* aqueous-phase [Mn(H₂O)₆]2+, oct., spin mult. 6: B3LYP-D4/C-PCM with 12 explicit outer waters mean bond length from Mn to water 2.230 Å, mean number of hydrogen bonds donated to the outer waters 12, mean number of hydrogen bonds accepted from the outer waters 3.5